Simulation summary

triclinic CuGa6Sb7Te8Cl24 (space group P-1) | r²SCAN+rVV10 | convex hull distance ΔE_hull 0.0 meV atom⁻¹ | cohesive energy (E_coh) 2.99 eV/atom | ρ_calc 3.86 g/cc | spin-orbit-corrected formation energy per atom -0.951 eV/atom